First-principles data

Crystal, Method, Remark, Log10 of the high-pressure rate constant in s⁻¹ (200 °C), Log10 of the high-pressure rate constant in s⁻¹ (300 °C), Log10 of the high-pressure rate constant in s⁻¹ (400 °C)
gas-phase reaction V(OEt)4 → VH(OEt)3 + MeCHO, transition-state theory on ωB97M(2)//PBE0-D3(BJ), not checked against measurements; the saddle lies below the separated products, -9.0, -5.1, -2.3
gas-phase reaction Ti(iPr)4 → TiH(iPr)3 + propene, transition-state theory on r2SCAN-D4//PBE0-D3(BJ), not checked against measurements; the saddle lies below the separated products, -0.8, 1.7, 3.4
gas-phase reaction Zr(iPr)4 → ZrH(iPr)3 + propene, transition-state theory on ωB97M(2)//ωB97M-V, not checked against measurements; the saddle lies below the separated products, 0.3, 2.4, 3.9
gas-phase reaction GaMe2(vinyl) → GaHMe2 + C2H2, transition-state theory on ωB97M(2)//PBE0-D3(BJ), not checked against measurements, -11.3, -7.0, -4.0
gas-phase reaction Sn(vinyl)4 → SnH(vinyl)3 + C2H2, transition-state theory on CCSD(T)//PBE0-D3(BJ), not checked against measurements, -24.1, -17.5, -12.9
the gas-phase reaction HfCp(NMe2)3 → HfCpH(NMe2)2 + MeN=CH2, transition-state theory on ωB97M(2)//PBE0-D3(BJ), not checked against measurements, -8.7, -5.0, -2.3
gas-phase reaction Si(NiPr2)(OMe)3 → SiH(OMe)3 + iPrN=CMe2, transition-state theory on r2SCAN-D4//PBE0-D3(BJ), not checked against measurements, -17.1, -11.8, -8.1
gas-phase reaction HfCl3(NHiPr) → HfHCl3 + HN=CMe2, transition-state theory on ωB97M(2)//PBE0-D3(BJ), not checked against measurements; the saddle lies below the separated products, -5.0, -1.2, 1.0
gas-phase reaction GeH3(OtBu) → GeH3(OH) + Me2C=CH2, transition-state theory on r2SCAN-D4//PBE0-D3(BJ), not checked against measurements, -10.1, -5.9, -2.9
gas-phase reaction SnMe3(nPr) → SnHMe3 + propene, transition-state theory on ωB97M-V//PBE0-D3(BJ), not checked against measurements, -21.7, -15.5, -11.2
gas-phase reaction SiH3(NHiPr) → SiH3(NH2) + propene, transition-state theory on CCSD(T)//PBE0-D3(BJ), not checked against measurements, -20.1, -14.2, -10.1
gas-phase reaction HfCl3(NEtMe) → HfHCl3 + MeN=CHMe, transition-state theory on CCSD(T)//PBE0-D3(BJ), not checked against measurements; the saddle lies below the separated products, -7.1, -3.6, -1.1